DFT (LDA) gives the (010) surface of thenardite (Na2SO4) in Fddd (9.5 Å film) an electron affinity of 2.22 eV.
hybrid DFT (HSE06) predicts that a two-dimensional crystal of BN has an electron affinity of 1.00 eV.
optB88-vdW predicts that the (100) surface of ordered Hf₀.₅Zr₀.₅O₂ in I4̄m2, No. 119 (film thickness 6.0 Å) has an electron affinity of 3.00 eV.
WC gives the (010) surface of Li5AlO4 in Pmmn (12.8 Å film) an electron affinity of 1.46 eV.
DFT-PBEsol gives the (112̄0) surface of MnHgSSe in P3m1, No. 156 (film thickness 8.3 Å) an electron affinity of 4.65 eV.
DFT-PBE gives In substituting for Mn in a sheet of MnNiCl4 (25% In) an electron affinity of 5.10 eV.
DFT (r2SCAN) gives a two-dimensional crystal of CoSBr an electron affinity of 5.88 eV.
PBE+D3 gives the (101̄0) surface of 2H-SiC in P6₃mc, No. 186 (hydrogen-terminated film, 8.0 Å thick) an electron affinity of 2.03 eV.